PBEsol gives Cu3In2AlO6 (space group P-3m1) (+0.5% biaxial strain in the (10-10) plane) a CBM effective mass of 0.54 m_e.